Computed values

orthorhombic Ga₃AsP₂(100) slab (Cmc2₁), d_slab = 5.8 Å | HSE06@PBE | computed Eg^dir: 2.137 eV
monoclinic ordered Ta₁.₅Nb₀.₅ZrSn (Pm) | PBEsol | density: 11.42 g cm⁻³ | nearest-neighbor distance averaged over all atoms: 2.708 Å | lattice constant a: 5.287 Å | b: 5.403 Å | c-axis lattice parameter: 5.372 Å | cell angle beta (conventional cell): 90.38 deg
HgZn2Sn3P6 (P-4m2), In substituting for Sn (site 2 of 2), 1 in 6 | HSE03 | computed largest eigenvalue gap in the neighborhood of the Fermi level: 0.591 eV | computed HOMO-LUMO energy gap ΔEHL: 0.000 eV
Mg2SO (P4/mmm), (110) surface, 14.6 Å film | PBE | valence band maximum below the vacuum level: 5.75 eV
Ag2PdSn (P21/m), (010) surface, 9.4 Å film | PBEsol | computed band gap Eg: 0.00 eV
monoclinic Ni₃In₂Bi₂(110) slab (C2/m), d_slab = 4.0 Å | r2SCAN | work function: 4.14 eV
trigonal ordered Cd₀.₅Zn₀.₅Te (P3m1) | PBEsol | lattice constant a: 4.434 Å | c-axis lattice parameter: 21.89 Å
cubic YHfFe₄ (F-43m) | PBEsol | lattice constant a: 7.027 Å